Q: What does r2SCAN meta-GGA give for the Mo 3d core level of hexagonal WMoSe4 (space group P-6m2) (reference: molybdenum, in space group 229)?
A: The binding energy from the valence band top is 228.36 eV, the binding energy shift is 0.46 eV, the initial state part of the shift is 0.31 eV and the screening part of the shift is 0.14 eV.

Q: What does HSE06 hybrid DFT give for the Sc 2p3/2 core level of orthorhombic ScAlN2 (space group Pmc2_1)?
A: The binding energy from the valence band top is 397.30 eV.

Task: estimate the HSE06 hybrid DFT result for the O 1s core level of tetragonal GdVO4 (space group I4_1/a).
Answer: binding energy from the valence band top 526.38 eV

Q: What does HSE06 hybrid DFT give for the Nb 3d5/2 core level of cubic pyrochlore Ca2Nb2O7?
A: The binding energy from the valence band top is 204.50 eV.

Task: estimate the r2SCAN meta-GGA result for the Nb 3d core level of monoclinic SrNb2O6 (space group C2/m) (reference: niobium, in space group 229).
Answer: binding energy from the valence band top 204.42 eV, binding energy shift 2.12 eV, initial state part of the shift 0.02 eV and screening part of the shift 2.10 eV

Task: estimate the HSE06 hybrid DFT result for the O 1s core level of ceria (CeO2) (space group Fm-3m).
Answer: binding energy from the valence band top 525.69 eV

Task: estimate the r2SCAN meta-GGA result for the S 2p core level of 8H-ZnS (reference: 2H-TaS2, in space group 194).
Answer: binding energy from the valence band top 161.03 eV, binding energy shift 0.22 eV, initial state part of the shift -0.59 eV and screening part of the shift 0.80 eV

Task: estimate the r2SCAN meta-GGA result for the Zn 2p core level of tetragonal Zn2VO(PO4)2 (space group I4cm) (reference: zinc, in space group 194).
Answer: binding energy from the valence band top 1021.45 eV, binding energy shift -0.35 eV, initial state part of the shift -3.03 eV and screening part of the shift 2.68 eV

Q: What does r2SCAN meta-GGA give for the C 1s core level of rhombohedral B4C (reference: graphite, in space group 194)?
A: The binding energy from the valence band top is 283.87 eV, the binding energy shift is -0.53 eV, the initial state part of the shift is -0.43 eV and the screening part of the shift is -0.10 eV.

Task: estimate the r2SCAN meta-GGA result for the Sr 3d core level of hexagonal SrNiO3 (space group P6_3/mmc) (reference: strontium, in space group 225).
Answer: binding energy from the valence band top 131.71 eV, binding energy shift -2.49 eV, initial state part of the shift -4.10 eV and screening part of the shift 1.61 eV

Task: estimate the HSE06 hybrid DFT result for the W 4f7/2 core level of monoclinic wolframite-type CuWO4 (space group P2/c).
Answer: binding energy from the valence band top 32.46 eV

Q: What does r2SCAN meta-GGA give for the Si 2p core level of orthorhombic Cu2ZnSiSe4 (space group Pmn2_1) (reference: silicon, in space group 227)?
A: The binding energy from the valence band top is 101.09 eV, the binding energy shift is 2.30 eV, the initial state part of the shift is 2.23 eV and the screening part of the shift is 0.08 eV.